| Formula | Space group | System | Method | Remark | Result |
|---|---|---|---|---|---|
| Hf5AlC2 | P-6m2 | - | PET-OMAD-S (machine-learned potential) | - | min. optical phonon freq. at Γ (imag. as negative) 41.90 cm^-1 |
| LaAuSe2 | C2/m | -2% biaxial strain in the (001) plane | optB86b-vdW | - | theoretical lowest direct bandgap 1.083 eV |
| CaGeO3 perovskite | No. 62 | -2.25% biaxial strain in the (100) plane | HSE06 | - | theoretical bandgap 4.3 eV |
| Mg2ZnO3 | No. 71 | +0.8% uniaxial strain along [001] | r2SCAN | - | length of lattice vector a 2.988 Å; unit cell dimension b 4.208 Å; cell parameter along the c axis 9.029 Å; mass density 4.739 g/cm3; mean distance to the closest neighbouring atom 2.099 Å; d_min(Mg–first shell) 2.096 Å |
| HfV2C | No. 65 | - | LDA | - | theoretical bandgap 0.0 eV |
| In5N4Sb | No. 160 | - | PBEsol | - | ΔHf 0.1 eV per atom |
| Rb2MgI3Cl | Immm | - | r2SCAN | without LO-TO splitting | maximum zone-center phonon frequency (no LO-TO splitting) 254 cm^-1 |
| KInSe | No. 63 | on the lattice of KAuSe | HSE12s | without LO-TO splitting | maximum zone-center phonon frequency (no LO-TO splitting) 222 cm^-1 |
| Ge3Si | R3m | +2% biaxial strain in the (0001) plane | Tersoff (force field) | - | E_strain 10.13 meV/atom; average in-plane stress (tensile positive) 3.585 GPa |
| Ca2Co3Au | No. 166 | - | PET-OMat-S (machine-learned potential) | - | B0 83 GPa |
| Ga3NSb2 | No. 25 | on the lattice of Ga3NAs2 | rev-vdW-DF2 | - | theoretical bandgap 0.0 eV |
| InB3Sb4 | Cm | - | r2SCAN | - | mean density of states in a window of roughly ±0.2 eV centred on EF 0.077 states/eV per atom |
| B2NAs | No. 31 | - | MACE-MPA-0 (machine-learned potential) | doubtful: it relaxed to a cell whose proportions differ from the given one's by over 8% | ΔHf 0.0 eV per atom |
| CaPt3B | No. 99 | - | optPBE-vdW | - | mean density of states in a window of roughly ±0.2 eV centred on EF 0.348 states/eV per atom |
| ZnCuGaAl | Cmme | - | PET-OMat-S (machine-learned potential) | doubtful: it relaxed to a cell whose proportions differ from the given one's by over 8%; without LO-TO splitting | maximum zone-center phonon frequency (no LO-TO splitting) 328 cm^-1 |
| Ta2NbCN2 | No. 6 | +3% shear strain between [100] and [010] | HISS+SOC | - | theoretical bandgap 0.0 eV |